DFT results

Zn_5 cluster on TiN(111) with NH at 100% of the next-layer N sites (lowest-energy isomer identified, without surface reaction) was studied in DFT-PBEsol (remark: the same calculation in r2SCAN+rVV10 missed its lab check; includes a change of depth between the clusters; an idealized termination), where its energy required to break up into separate 3- and 2-atom clusters on the surface equals 1.56 eV.